Computed values

[r²SCAN on HSE06 geometries] alpha-Al2O3 (space group R-3c), Cr on Al's site, charge +2, spin 1/2, about C1 symmetry, nucleus: Al with 6 O at 1.84 to 1.95 Å, 3.3 Å from the atom with the most spin (remark: the isotropic part lacks core polarization): isotropic ²⁷Al hyperfine coupling a = 9.39 MHz, axial ²⁷Al hyperfine coupling b (A∥ = a + 2b) = 1.32 MHz
[r²SCAN on HSE06 geometries] 2H-AlN, complex of a Be substitutional on Al and a C substitutional on N (BeAl–CN), charge +1, spin 1/2, about Cs symmetry, nucleus: Al with 3 N at 1.86 to 1.88 Å and 1 C at 1.94 Å, 1.94 Å from the atom with the most spin (remark: this charge is never the stable one; the isotropic part lacks core polarization): isotropic ²⁷Al hyperfine coupling a = -23.0 MHz, axial ²⁷Al hyperfine coupling b (A∥ = a + 2b) = -0.40 MHz